a-InGaZnO4, O atom (neighbours Zn at 1.95 Å (which has 4 O), Ga at 1.95 Å (5 O), In at 2.15 Å (5 O), Zn at 2.22 Å (4 O); 2.44 Å from the defect) at interstitial H (charge 0; as H on metal; nearest metals Zn at 1.6 Å, In at 2.0 Å, Zn at 2.5 Å, Zn at 2.7 Å and Ga at 3.0 Å) / HSE06 on r2SCAN geometries (remark: a learned potential made the glass; the structure isn't a minimum in HSE06; this form is never the stable one in HSE06) / s-projected atomic spin population (PAW sphere): 0.005 electrons / atomic p spin population (PAW sphere): 0.107 electrons